## a-CoFeBP (atomic ratio Co:Fe:B:P = 41:15:24:20)
r²SCAN results
remark: a learned potential made the glass
ρ: 6.943 g/cm^3
energy of formation: -0.115 eV/atom

## amorphous Ge22Se72S6
r²SCAN+rVV10 results
remark: a learned potential made the glass
ρ: 4.025 g/cm^3
Young's modulus: 12.3 GPa
average atomic coordination: 2.44
average bond distance: 2.359 Å
energy of formation: -0.123 eV/atom

## a-GaGeAsTe (atomic ratio Ga:Ge:As:Te = 30:14:6:50)
r²SCAN+rVV10 results
remark: a learned potential made the glass
ρ: 5.325 g/cm^3
Young's modulus: 32.7 GPa
average atomic coordination: 3.23
average bond distance: 2.646 Å
energy of formation: -0.175 eV/atom

## FeZrP amorphous alloy (atomic ratio Fe:Zr:P = 71:13:16)
r²SCAN results
remark: a learned potential made the glass
ρ: 7.071 g/cm^3
average atomic coordination: 12.3
average bond distance: 2.661 Å
energy of formation: -0.200 eV/atom

## a-SbTeSeS (atomic ratio Sb:Te:Se:S = 15:56:9:20)
r²SCAN+rVV10 results
remark: a learned potential made the glass
ρ: 5.216 g/cm^3
Young's modulus: 19.4 GPa
average atomic coordination: 2.32
average bond distance: 2.686 Å
energy of formation: 0.0127 eV/atom

## amorphous Ba40B34Si26 oxide
r²SCAN+rVV10 results
remark: a learned potential made the glass
ρ: 3.940 g/cm^3
cation coordination number (mean): 5.22
average bond distance: 2.293 Å
energy of formation: -3.01 eV/atom

## a-Hf20.7Al6.9Zr4.8Si2.1O65.5
r²SCAN+rVV10 results
remark: a learned potential made the glass
ρ: 7.490 g/cm^3
Young's modulus: 144 GPa
cation coordination number (mean): 5.95
average bond distance: 2.049 Å
energy of formation: -3.57 eV/atom

## a-GaAsSe (atomic ratio Ga:As:Se = 27:7:66)
r²SCAN+rVV10 results
remark: a learned potential made the glass
ρ: 4.537 g/cm^3
Young's modulus: 24.3 GPa
average atomic coordination: 2.87
average bond distance: 2.427 Å
energy of formation: -0.381 eV/atom

## a-As4SeS5
r²SCAN+rVV10 results
remark: a learned potential made the glass
ρ: 3.346 g/cm^3
Young's modulus: 15.3 GPa
average atomic coordination: 2.40
average bond distance: 2.308 Å
energy of formation: -0.0612 eV/atom

## a-GeAsTeS (atomic ratio Ge:As:Te:S = 12:30:26:32)
r²SCAN+rVV10 results
remark: a learned potential made the glass
ρ: 4.243 g/cm^3
Young's modulus: 20.5 GPa
average atomic coordination: 2.55
average bond distance: 2.441 Å
energy of formation: -0.0437 eV/atom

## a-GeAsSe (atomic ratio Ge:As:Se = 25:32:43)
r²SCAN+rVV10 results
remark: a learned potential made the glass
ρ: 4.555 g/cm^3
Young's modulus: 24.0 GPa
average atomic coordination: 2.83
average bond distance: 2.437 Å
energy of formation: -0.0744 eV/atom

## a-Si–Al–O–N (26.9 at.% Si, 9.5 at.% Al, 54.7 at.% O and 8.9 at.% N)
r²SCAN+rVV10 results
remark: a learned potential made the glass
ρ: 2.444 g/cm^3
Young's modulus: 94.2 GPa
cation coordination number (mean): 4.06
average bond distance: 1.685 Å
energy of formation: -2.69 eV/atom

## amorphous Ga15Ge13Te72
r²SCAN+rVV10 results
remark: a learned potential made the glass
ρ: 5.447 g/cm^3
Young's modulus: 23.8 GPa
average atomic coordination: 2.78
average bond distance: 2.689 Å
energy of formation: -0.0703 eV/atom

## a-Hf26Sr8.8Al1.8O63.4
r²SCAN+rVV10 results
remark: a learned potential made the glass
ρ: 7.863 g/cm^3
Young's modulus: 110 GPa
cation coordination number (mean): 6.33
average bond distance: 2.225 Å
energy of formation: -3.62 eV/atom

## amorphous Ge18As12Se45S25
r²SCAN+rVV10 results
remark: a learned potential made the glass
ρ: 3.703 g/cm^3
Young's modulus: 13.6 GPa
average atomic coordination: 2.48
average bond distance: 2.332 Å
energy of formation: -0.138 eV/atom

## amorphous Al59Y29Hf12 oxide
r²SCAN+rVV10 results
remark: a learned potential made the glass
ρ: 4.707 g/cm^3
Young's modulus: 131 GPa
cation coordination number (mean): 5.27
average bond distance: 2.025 Å
energy of formation: -3.49 eV/atom

## a-Zn17.7In17.3Ge7.2O57.9
r²SCAN+rVV10 results
remark: a learned potential made the glass
ρ: 5.962 g/cm^3
Young's modulus: 92.5 GPa
cation coordination number (mean): 4.84
average bond distance: 2.037 Å
energy of formation: -1.70 eV/atom

## a-Hf29.3Si4O66.7
r²SCAN+rVV10 results
remark: a learned potential made the glass
ρ: 8.715 g/cm^3
Young's modulus: 143 GPa
cation coordination number (mean): 6.13
average bond distance: 2.068 Å
energy of formation: -3.63 eV/atom

## a-Zr–Lu–O–N (27.1 at.% Zr, 13.4 at.% Lu, 29.7 at.% O and 29.7 at.% N)
r²SCAN+rVV10 results
remark: a learned potential made the glass
ρ: 6.729 g/cm^3
Young's modulus: 127 GPa
cation coordination number (mean): 5.65
average bond distance: 2.185 Å
energy of formation: -2.63 eV/atom

## amorphous As38Ge26Se36
r²SCAN+rVV10 results
remark: a learned potential made the glass
ρ: 4.586 g/cm^3
Young's modulus: 24.8 GPa
average atomic coordination: 2.90
average bond distance: 2.445 Å
energy of formation: -0.0468 eV/atom

## a-Si–Al–O–N (26.2 at.% Si, 9.7 at.% Al, 58.3 at.% O and 5.8 at.% N)
r²SCAN+rVV10 results
remark: a learned potential made the glass
ρ: 2.401 g/cm^3
Young's modulus: 85.9 GPa
cation coordination number (mean): 4.02
average bond distance: 1.673 Å
energy of formation: -2.79 eV/atom

## a-Ge27.6Ta4.9O67.5
r²SCAN+rVV10 results
remark: a learned potential made the glass
ρ: 4.425 g/cm^3
Young's modulus: 60.0 GPa
cation coordination number (mean): 4.36
average bond distance: 1.795 Å
energy of formation: -1.93 eV/atom

## a-GeAsSbSe (atomic ratio Ge:As:Sb:Se = 12:18:25:45)
r²SCAN+rVV10 results
remark: a learned potential made the glass
ρ: 4.973 g/cm^3
Young's modulus: 21.2 GPa
average atomic coordination: 2.72
average bond distance: 2.557 Å
energy of formation: -0.0905 eV/atom

## a-Si30.5La3.4O66.1
a learned potential results
ρ: 2.578 g/cm^3
total atomic number density: 65.07 atoms/nm³
mean coordination number (CN) of cations: 4.227